{"formula": "wurtzite GaN with Mg on 16.7% of the cation sites and Hf on 16.7% of the cation sites", "case": "(0001) film at -2% biaxial strain, one quasi-random Ga32Mg8Hf8N48 cell, uniform polarization reversal through the layered hexagonal structure", "xc": "LDA", "remark": "not checked against measurements", "switching barrier Eb [meV per formula unit]": 459.6, "energy offset of the reversed-polarization state from the starting state, without dopant migration [meV per formula unit]": -1.5, "Ps along c (ΔP/2) [μC cm⁻²]": 132.8}